1. Ti-Co-Al compound TiCo4Al3 (P4/mmm): r2SCAN meta-GGA unit-cell parameter a 5.650 Å, unit-cell edge length c 2.921 Å, mass per unit volume 6.492 g/cm3, average nearest-neighbor distance ⟨dNN⟩ 2.474 Å, shortest Co nearest-neighbour distance 2.474 Å, first-shell Co bond distance (max.) 2.475 Å